Computed values

At the GGA-PBEsol level, Ni<sub>3</sub>Te<sub>3</sub>Tl (space group No. 176) shows a volume per atom of 21.1 Å3/atom.
At the GFN1-xTB (tight binding) level, ordered W<sub>0.5</sub>Mo<sub>0.5</sub>S<sub>2</sub> (space group No. 164) (remark: doubtful: it relaxed to a cell whose proportions differ from the given one's by over 8%) shows a volume per atom of 17.3 Å3/atom.
According to LDA, AsB<sub>2</sub>GaN<sub>4</sub> (space group No. 6) has a volume per atom of 8.6 Å3/atom.
According to LDA, BAlAsSb (space group Pmm2) has a volume per atom of 20.4 Å3/atom.